AuRuTi2 (P4/mmm), point defect Hf_Ti, on 1 of 16 sublattice sites by r²SCAN → density of states within about 0.4 eV of the Fermi level 0.843 states/eV per atom
Sn2AuCu2Ag (C2/c), point defect Mg_Ag, on 1 of 6 sublattice sites by HSE06 → density of states within about 0.4 eV of the Fermi level 0.290 states/eV per atom
HfZr2PtTe8 (P3m1), Sb substituting for Te (site 3 of 8), 1 in 32 by HSE06+D3(BJ) → density of states within about 0.4 eV of the Fermi level 0.195 states/eV per atom
Ba8AuN2 (C2/m) by optB88-vdW → density of states within about 0.4 eV of the Fermi level 0.926 states/eV per atom
RuMnYC2 (I-4m2) by SOGGA → density of states within about 0.4 eV of the Fermi level 0.625 states/eV per atom, spin polarisation near the Fermi level -13.26 %, largest spin moment on one atom 0.581 μB
MoWSTe3 (Pm), point defect Cl_Te (site 3 of 6), on 1 of 12 sublattice sites by LDA → density of states within about 0.4 eV of the Fermi level 0.347 states/eV per atom
Pd4LaP2 (P4_2/mnm) by OFR2 → density of states within about 0.4 eV of the Fermi level 0.614 states/eV per atom
Zr2TaC2 (C2/c), neutral C vacancy, 30-atom cell by PBEsol → density of states within about 0.4 eV of the Fermi level 0.451 states/eV per atom